r2SCAN + transition-state theory predicts that an O vacancy in amorphous In-Ga oxide (In:Ga = 2:1) (180-atom sample no. 3) (remark: a learned potential made the glass; not checked against measurements) has a log10 defect diffusivity (cm²/s), 200 °C, E_F at conduction band minimum, trapping at q = 0 of -11.4, a log10 defect diffusivity (cm²/s), 300 °C, E_F at conduction band minimum, trapping at q = 0 of -9.6 and a log10 defect diffusivity (cm²/s), 400 °C, E_F at conduction band minimum, trapping at q = 0 of -8.3.
GGA-PBEsol gives (Be, W) co-doped anatase TiO2 (1 Be_Ti + 1 W_Ti in 8 f.u.) (lowest-energy configuration found, zero stress) (remark: the same calculation in r2SCAN+rVV10 missed its lab check; the rutile cell is partly reconstructed; these methods wrongly put other TiO2 phases below rutile) a relative phase energy E − E(rutile) of -10.6 meV per formula unit.
r²SCAN predicts that H at a vacancy trap on the Ir sublattice of IrAl [Pm-3m, #221] (remark: not checked against measurements; the real crystal is probably full of vacancies, unlike this ideal one) has a log₁₀ c_v for 50% H trapping at 100 °C (c_v in vacancies per host atom) of -13.5, a log₁₀ c_v for 50% H trapping at 400 °C (c_v in vacancies per host atom) of -7.7 and a log₁₀ c_v for 50% H trapping at 800 °C (c_v in vacancies per host atom) of -5.0.
LAK on r2SCAN geometries gives an O atom (neighbours Ga at 1.90 Å (which has 4 O), Zn at 1.95 Å (3 O), Zn at 2.03 Å (4 O), Zn at 2.14 Å (4 O); 3.86 Å from the defect) at an O vacancy holding one H (charge 0; as H on metal; the missing O was bonded to 2 Ga and 1 Zn; nearest metals Ga at 1.6 Å, Ga at 1.9 Å, Zn at 2.5 Å, Zn at 3.0 Å and Zn at 3.3 Å) in amorphous Ga-Zn mixed oxide with a molar Ga-to-Zn ratio of 1:1 (remark: a learned potential made the glass; this form is never the stable one in HSE06) a s-channel spin population in the atom's projector augmented-wave sphere of 0.003 electrons and an α minus β p-electron population in the atom's PAW sphere of 0.046 electrons.
RPBE predicts that PH3 adsorbed on bare cubic TaN(100), distorted (coverage 0.65 per nm², intact) (remark: the same calculation in r2SCAN+rVV10 missed its lab check; the thin slab distorts; the surface is metastable, as it has a lower form) has a binding energy to the surface (negative if bound) of -0.38 eV.
HSE gives N on O's site in amorphous In-Ga-Zn oxide (In:Ga:Zn = 4:2:3) (at an O site originally bonded to Zn at 2.08 Å, In at 2.11 Å, In at 2.18 Å, In at 2.21 Å, Fermi level at the conduction band minimum, against ½N2 and ½O2) (remark: a learned potential made the glass; not checked against measurements, and a related check on crystals missed; a single hole may be bound too weakly; one site in one model) a defect formation energy, q = 0 of 4.96 eV.
r²SCAN gives an O atom (bonded to 1 Ga and 2 Zn; 3.26 Å from the defect) at an O vacancy (charge +2; the missing O was bonded to 2 In, 1 Ga and 1 Zn; nearest metals In at 2.4 Å, In at 2.5 Å, Zn at 2.5 Å, Ga at 2.9 Å and Ga at 3.4 Å) in melt-quenched amorphous InGaZnO4 (quench rate 3 K/ps) (remark: such values missed their lab check; a learned potential made the glass) a C_Q(¹⁷O) of 5.10 MHz and a quadrupolar asymmetry parameter η_Q of 0.21.
r²SCAN predicts that an O dangling bond (backed by one Si) with Cl in place of the O near the interface of SiO2 on the polar faces of 4H-SiC (3.3 Å into the amorphous SiO2 from interface 1, the Si face, (0001), of 4H-SiC against SiO2) (remark: one site in one model; not checked against measurements) has a passivation reaction energy (negative if exothermic) exchanging atoms with Cl2 molecules and O2 molecules (Fermi level at mid-gap of 4H-SiC) of -0.23 eV.
LC-ωPBE-D3(BJ)/SMD//B3LYP-D4 with no outer waters predicts that the aqueous equilibrium [Fe(CN)5(H2O)]²⁻ + CN⁻ ⇌ [Fe(CN)6]³⁻ + H2O (ligand, in any protonation state: cyanide) (remark: the same calculation in ωB97M-V/SMD missed its lab check; the method's mean absolute error on like measurements is 8.8 log units; a species' energy may be somewhat high, as it was relaxed in another filling of its open shell) has a log K for binding at 25 °C of 14.9.
r²SCAN predicts that Li substituting for Si (LiSi) in zincblende GeSi has a nearest-neighbor Li-Ge distance (charge state 0) of 2.43 angstrom, an off-center displacement of Li (charge state 0) of 0.40 angstrom, a nearest-neighbor Li-Ge distance (charge state -2) of 2.32 angstrom and an off-center displacement of Li (charge state -2) of 0.26 angstrom.
r2SCAN + transition-state theory with r2SCAN vibrations gives CuAl2 [I4/mcm, #140] (no deviation from stoichiometry) (remark: this method missed its lab check on diffusion in compounds; a lower path may exist) an E_a of Al net-transport diffusivity (not tracer) at 300 °C, ⊥ c of 1.78 eV, a common logarithm of the basal-plane net-transport diffusivity (not the tracer value) of aluminum in cm²/s at 100 °C of -25.6, a common logarithm of the basal-plane net-transport diffusivity (not the tracer value) of aluminum in cm²/s at 300 °C of -17.2, a common logarithm of the basal-plane net-transport diffusivity (not the tracer value) of aluminum in cm²/s at 400 °C of -14.9, a basal-plane Arrhenius prefactor of the net-transport diffusivity of Al, not tracer of 0.02 cm²/s and a V_a of basal-plane D_Al (net-transport diffusivity, not tracer) of 1.02 atomic volumes.
RPBE on r2SCAN+rVV10 geometries gives an Zn adatom on suspended graphene containing a divacancy (DV) (remark: the same calculation in r2SCAN+rVV10 missed its lab check) a binding energy at the most stable site, relative to the free atom (positive = bound) of 1.39 eV, a saddle-point energy for permeation relative to the free atom of 1.10 eV, an energy of the most strongly bound site measured from the adatom state on the pristine sheet of -1.49 eV and an energy at the through-sheet saddle point with respect to an adatom on the defect-free sheet of 1.00 eV.
scalar-relativistic LDA predicts that a single gas-phase pair of neutral Sc atoms (zero of energy at infinitely separated atoms, lowest electronic state obtained) (remark: not checked against measurements) has a pair potential V(r) at r = 1.1 Å of 47.70 eV, a pair potential V(r) at r = 1.2 Å of 30.43 eV, a pair potential V(r) at r = 1.3 Å of 18.90 eV, a pair potential V(r) at r = 1.4 Å of 11.07 eV, a pair potential V(r) at r = 1.5 Å of 5.879 eV and a pair potential V(r) at r = 1.6 Å of 2.524 eV.
optB86b-vdW on r2SCAN geometries predicts that Ni substituting for B (NiB) in ZrB2 [P6/mmm, #191] (Δμ_i ≤ 0 and vacancy E_f ≥ 0 as the only bounds on the rich limits, no limits from other compounds) (remark: not checked against measurements; may not be converged with the cell's size) has a solution energy of Ni under Zr-rich conditions, relative to bulk Ni of 0.45 eV and a solution energy of Ni under B-rich conditions, relative to bulk Ni of 2.03 eV.
ωB97M-V/SMD//B3LYP-D4 predicts that Ge–H bond cleavage in GeF3-H by HF in aqueous solution (3 additional explicit waters, etchant concentration 1 mol/L, associative mechanism, alternative to the lowest-energy path located) (remark: this method missed its lab check; rough, as a constrained structure stands in for a saddle; ωB97M-V's barriers for Ge and SiGe are far above those from measured etch rates) has a Gibbs free energy barrier at 25 °C (largest rise from the reactants or any preceding minimum) of 91.0 kJ/mol.
HSE gives an O vacancy with 2 N in place of 2 O beside it near the interface of amorphous HfO2 on amorphous In2O3 (2.0 Å into the amorphous HfO2 from interface 1) (remark: one site in one model; this method missed its lab check) an a_iso (14N, atom with the most spin, q = +3) of 29.4 MHz.